Calculated properties

According to DFT-r2SCAN, Sc5TeSe4 (Immm) has a DOS at the Fermi level (SOC included) of 0.64 per eV per atom.

According to DFT-r2SCAN, Au4Zn3In (Pmma, orthorhombic) has a DOS at the Fermi level (SOC included) of 0.22 per eV per atom.